{"compound": "GeAs4Se7", "space_group": "P-3m1", "method": "HSE06", "calculated band gap [eV]": 0.55}
{"compound": "Sc4GeS3", "space_group": "I4/mmm", "method": "r2SCAN", "elongation of the Wulff shape": 1.07, "equilibrium crystal shape (ECS) flatness": 1, "area-averaged γ of the equilibrium crystal shape (ECS) [J/m2]": 0.70, "energy of formation for a particle 5 nanometres in size [eV/atom]": -1.737, "Wadell sphericity of the Wulff polyhedron": 0.81, "{001} Wulff area fraction [%]": 31.8}
{"compound": "Cu3Pt2Sm", "space_group": "P6/mmm", "system": "(20-21) slab", "method": "r2SCAN", "surface formation energy [J/m2]": 1.59}
{"compound": "SnRhTh", "space_group": "P-62m", "system": "neutral Th vacancy defect (Vac_{Th}), under thorium-rich conditions", "method": "r2SCAN", "formation energy [eV]": 3.14}
{"compound": "Mo7W24Sc", "space_group": "Fm-3m", "system": "(331) slab", "method": "r2SCAN", "surface formation energy [J/m2]": 3.52}
{"compound": "FeCrP2O8", "space_group": "P21/m", "method": "r2SCAN+U", "volumetric mass density [g/cc]": 3.73, "E_hull (compound itself excluded from the hull) [meV/atom]": 17}
{"compound": "Ni7Ge", "space_group": "Fm-3m", "method": "r2SCAN", "net magnetization [μB/atom]": 0.47}
{"compound": "CdSb-type zinc monoantimonide", "system": "elements: metals", "method": "r2SCAN+rVV10", "formation energy of the most stable exchange antisite pair [eV]": 1.74}
{"compound": "ZrFeF6", "space_group": "R-3", "method": "r2SCAN+rVV10", "volumetric mass density [g/cc]": 3.93, "E_hull (compound itself excluded from the hull) [meV/atom]": 43, "atomization energy per atom [eV/atom]": 5.43}
{"compound": "Fe3AlSi2", "space_group": "P4/mmm", "system": "(103) surface, no spin", "method": "r2SCAN", "surface formation energy [J/m2]": 2.45}
{"compound": "Sc2S", "space_group": "P4/nmm", "method": "r2SCAN", "site magnetic moment (max.) [Bohr magnetons]": 0.18, "saturation magnetization [T]": 0.07, "magnitude of the spin polarisation P at the Fermi energy [%]": 11, "energy gain of the FM state over the most stable alternative spin configuration [meV per magnetic atom]": 13}
{"compound": "Ti4Ca23SrO32", "space_group": "Cmmm", "method": "r2SCANh", "calculated band gap [eV]": 4.88}